DFT results

## portlandite CaH2O2, neutral point defect V_H, 70 atoms per supercell
DD-r²SCANH results
remark: doubtful
calculated maximum gap around the Fermi energy: 6.388 eV

## hexagonal Al2Hf6Pt (space group P-62m), point defect Cd_Al, 1 out of 6
r²SCAN+SOC results
N(E) within ~0.4 eV of EF: 0.846 states/eV per atom

## Sc5Si3 (space group P63/mcm), Ca substituting for Sc (8-fold site), 1 in 30
DFT-r2SCAN results
N(E) within ~0.4 eV of EF: 0.586 states/eV per atom

## monoclinic Ag3Br5 (space group C2/m)
GFN1-xTB (tight binding) results
volume per atom: 28 A^3/atom